Simulation summary

Formula & Case & Theory & Remark & Standard deviation over sites of the vertical charge transition level above the VBM, charge +3 to +2 [eV] \\
\hline
melt-quenched amorphous O$_{60}$Al$_{40}$ & Ag at an interstitial site & HSE06 & this method missed its lab check; a learned potential made the glass; only 3 of 6 sites gave a value & 0.17 \\